First-principles data

ScCoPt2 intermetallic [P4/mmm, no. 123] was studied in r2SCAN, where its scandium 3d density of states at the Fermi energy per eV per scandium atom equals 0.19, its cobalt 3d density of states at the Fermi energy per eV per cobalt atom equals 0.45 and its platinum 5d density of states at the Fermi energy per eV per platinum atom equals 0.18.

Within r2SCAN, BaCu13 [Fm-3c] is found to have an atomic volume of 13.9 Å³ per atom.

the praseodymium zinc manganese oxide Pr2ZnMnO6 [C2/m, no. 12] was studied in r²SCAN+U, where its atomic volume equals 11.7 Å³ per atom.

Co3O2(BO3) [Pbam] was studied in r²SCAN+U, where its ratio of bulk to shear moduli (K/G) equals 2.44, its longitudinal wave speed cL equals 7.38 km s⁻¹, its vt equals 3.80 km s⁻¹, its average sound velocity equals 4.25 km s⁻¹, its ΘD equals 604 K and its minimum lattice thermal conductivity equals 1.9 W/(m·K).

Within r2SCAN, the yttrium nickel iridium boride YNiIr2B2 [Cmmm, no. 65] is found to have an atomic volume of 12.6 Å³ per atom.

Within r2SCAN, CaZrIr [P4/nmm] is found to have a calcium 3d density of states at the Fermi energy per eV per calcium atom of 0.65, a zirconium 4d density of states at the Fermi energy per eV per zirconium atom of 1.54 and an iridium 5d density of states at the Fermi energy per eV per iridium atom of 0.41.

Within r2SCAN, Cu2LaGeP [P4/nmm, no. 129] is found to have an absorption cross section per particle volume (C_abs/V) for a small sphere immersed in water, 400 to 700 nm of 13 μm²/μm³ and an absorption cross section per particle volume (C_abs/V) for a small sphere immersed in water, 700 to 1350 nm of 6.0 μm²/μm³.

MgRh5Zn6 intermetallic [Immm, no. 71] was studied in r2SCAN, where its atomic volume equals 13.6 Å³ per atom.

Na3Pr2SmSe6 [C2/m] was studied in r²SCAN+rVV10 shifted to the HSE06 gap, where its refractive index at 589 nm normal to the ab plane equals 2.45, its b-axis refractive index at 589 nm equals 2.64 and its index of refraction along a at a wavelength of 589 nm equals 2.64.

Within r2SCAN, Ni9GaSn2 [P4/mmm] is found to have an intraband plasma frequency of 1.84 eV, an rms band velocity at the Fermi level of 1.78 ×10⁵ m/s, an electrical resistivity times electron MFP of 30.6 ×10⁻¹⁶ Ω m², a minimum plasma frequency of 1.41 eV, a maximum Drude plasma frequency of 2.02 eV and a ρ0λ along the best axis of 25.0 ×10⁻¹⁶ Ω m².

Ca3Ir4Al7 intermetallic [C2/m, no. 12] was studied in r2SCAN, where its closest Ir–Al contact distance equals 2.47 Å and its closest Ca–Ir contact distance equals 3.00 Å.

TiPt5Be4 [P4/mmm] was studied in r2SCAN, where its electron occupation of the 3d subshell per titanium atom equals 2.8, its mean energy of the filled titanium 3d states measured from the Fermi level equals -2.34 eV, its electron occupation of the 5d subshell per platinum atom equals 8.9 and its mean energy of the filled platinum 5d states measured from the Fermi level equals -4.59 eV.